DFT results

Compound, System, Theory, Remark, Segregation energy from the film's middle (negative if favorable) [eV per Gd]
freestanding (001)-oriented monoclinic HfO2 (P21/c) thin film with a thickness of 6 cation layers, "2×1 cell, bare, doped with 2 Gd for Hf and 1 O vacancy per 53 Å² cell, dopants in the second cation layer", PBEsol on r2SCAN+rVV10 geometries, the same calculation in r2SCAN+rVV10 missed its lab check; includes a move of the O vacancy to the surface; the doped film is only metastable with the dopants in the middle, -0.458
free-standing (100) slab of polar orthorhombic (Pca21) Hf0.5Zr0.5O2 with 6 cation layers, "polar axis c, Hf and Zr in alternate planes, 1×2 cell, bare, doped with 2 Gd for Hf and 1 O vacancy per 51 Å² cell, dopants in the outermost cation layer at the face with the lower vacuum level before doping", PBEsol on r2SCAN+rVV10 geometries, the same calculation in r2SCAN+rVV10 missed its lab check; the doped film is only metastable; the doped film is only metastable with the dopants in the middle, -0.526